Simulation summary

Task: estimate the r2SCAN+rVV10 result for the barium sulfide BaS3 (space group P-42_1m, no. 113).
Answer: energy offset between the first and second valence bands 0.00 eV

Task: estimate the r2SCAN+rVV10 result for ordered KBr0.5Cl0.5 (space group R-3m, no. 166).
Answer: energy offset between the first and second valence bands 0.00 eV

Q: What does r2SCAN give for the rubidium potassium indium oxide Rb4K2In2O5 (space group C2/m, no. 12)?
A: The energy offset between the first and second valence bands is 0.90 eV.

Task: estimate the r2SCAN+rVV10 result for SbXe2F9 (space group Cc, no. 9).
Answer: energy offset between the first and second valence bands 0.00 eV

Q: What does r2SCAN give for CdSiN2 (space group Pna2_1, no. 33)?
A: The energy offset between the first and second valence bands is 0.00 eV.

Task: estimate the r2SCAN+rVV10 result for CsGeTaS5 (space group P-1, no. 2).
Answer: energy offset between the first and second valence bands 0.03 eV

Q: What does r2SCAN give for GeNb2O6 (space group C2/c, no. 15)?
A: The energy offset between the first and second valence bands is 0.72 eV.

Q: What does r2SCAN give for BaAg2SiO4 (space group I-42m, no. 121)?
A: The energy offset between the first and second valence bands is 1.05 eV.

Task: estimate the r2SCAN result for Ca2(SO4)(OH)2 (space group C2/c).
Answer: energy offset between the first and second valence bands 0.00 eV

Q: What does r2SCAN+rVV10 give for C6H9NO5S (space group P2_1, no. 4)?
A: The energy offset between the first and second valence bands is 0.03 eV.

Q: What does r2SCAN give for the lithium iridium cadmium hydride LiIrCdH6 (space group F-43m, no. 216)?
A: The energy offset between the first and second valence bands is 0.02 eV.

Task: estimate the r2SCAN result for the barium copper sulfide BaCu2S2 (space group Fddd, no. 70).
Answer: energy offset between the first and second valence bands 0.03 eV

Task: estimate the r2SCAN+rVV10 result for C2O5F2 (space group P41212).
Answer: energy offset between the first and second valence bands 0.00 eV

Q: What does r2SCAN give for NaCO2Cl (space group C2/m, no. 12)?
A: The energy offset between the first and second valence bands is 0.00 eV.

Q: What does r2SCAN+rVV10 give for C12H16B2Mg (space group P2_1/c, no. 14)?
A: The energy offset between the first and second valence bands is 0.00 eV.

Task: estimate the r2SCAN+rVV10 result for Rb2VS3 (space group C2/m).
Answer: energy offset between the first and second valence bands 1.27 eV